DFT results

At the HISS level, substitutional sulfur on the oxygen site neighboring an oxygen vacancy in monoclinic hafnium dioxide (#14) (on O bonded to 3 Hf at 2.08 Å on average and O bonded to 3 Hf at 2.08 Å on average, magnetization 1 μB per cell at charge +1 and 0 μB per cell at charge 0, not the lowest-energy form at charge 0) (remark: such values missed their lab check) shows an E<sub>em</sub> for electron capture at q = +1 (vertical, if radiative) of 0.52 eV and a vertical defect-to-conduction-band transition energy, initial charge 0 of 2.45 eV.

According to DFT (r2SCAN), Co on La's site in hexagonal La2O3 (P-3m1) (net spin 3 μB at charge -1 and 2 μB at charge -2, in a metastable form at charge -1) (remark: it has rearranged away from the named sites; the host also self-traps holes; such energies were too low in their lab check) has a vertical transition energy for radiative hole capture, initial charge state -2 of 1.65 eV and a vertical photoionisation energy for hole release from charge state -1 of 3.65 eV.

According to DD-r2SCAN, substitutional gallium on the indium site neighboring an indium vacancy in bixbyite indium sesquioxide (#206) (on In bonded to 6 O at 2.19 Å on average and In bonded to 6 O at 2.19 Å on average, magnetization 1 μB per cell at charge -2 and 0 μB per cell at charge -3, not the lowest-energy form at charge -3) (remark: one charge is never the lowest (negative U); the host also self-traps holes; such values missed their lab check) has a vertical transition energy for radiative hole capture, initial charge state -3 of 1.44 eV.

At the hybrid DFT (HSE06) level, Bi on Zr's site in monoclinic ZrO2 (P21/c) (net spin 1 μB at charge 0 and 0 μB at charge -1) (remark: one charge is never the lowest (negative U); the host also self-traps holes; such energies were too low in their lab check) shows a vertical transition energy for radiative hole capture, initial charge state -1 of 1.00 eV and a vertical photoionisation energy for hole release from charge state 0 of 2.79 eV.

According to DFT (r2SCAN), substitutional nitrogen on the oxygen site neighboring an oxygen vacancy in monoclinic gallia (on O bonded to 4 Ga at 2.01 Å on average and O bonded to 3 Ga at 1.87 Å on average, magnetization 1 μB per cell at charge +2 and 0 μB per cell at charge +1, not the lowest-energy form at charge +1) (remark: the host also self-traps holes; such energies were too low in their lab check) has a vertical transition energy for radiative hole capture, initial charge state +1 of 0.46 eV and a vertical photoionisation energy for hole release from charge state +2 of 2.50 eV.

At the HISS level, substitutional zinc on the boron site in cubic boron nitride (N↑ − N↓ equivalent to 1 μB at q = 0 and 0 μB at q = -1) (remark: such values missed their lab check) shows an E<sub>em</sub> for electron capture at q = 0 (vertical, if radiative) of 5.07 eV, a vertical defect-to-conduction-band transition energy, initial charge -1 of 6.03 eV, a vertical transition energy for radiative hole capture, initial charge state -1 of 0.62 eV and a vertical photoionisation energy for hole release from charge state 0 of 1.58 eV.

At the hybrid DFT (HSE06) level, antisite carbon on the silicon sublattice neighboring substitutional magnesium on the silicon site in 4H-carborundum (#186) (h and k Si sites, moment 2 μB for q = 0 and 1 μB for q = -1, metastable structure for q = -1) (remark: the spin is unsure; such energies were too low in their lab check) shows an E<sub>em</sub> for electron capture at q = 0 (vertical, if radiative) of 2.01 eV, a vertical defect-to-conduction-band transition energy, initial charge -1 of 2.71 eV, a vertical transition energy for radiative hole capture, initial charge state -1 of 0.43 eV and a vertical photoionisation energy for hole release from charge state 0 of 1.13 eV.

According to HISS, substitutional tantalum on the hafnium site neighboring hydrogen in an interstitial position in ordered Hf<sub>0.5</sub>Zr<sub>0.5</sub>O<sub>2</sub> (#7) (spin-polarized, total moment 1 μB at charge state -1 and 0 μB at charge state -2, not the lowest-energy structure but a metastable one at charge state -1) (remark: a lower electronic state was found; the host also self-traps holes; such values missed their lab check) has a vertical transition energy for radiative hole capture, initial charge state -2 of 4.20 eV.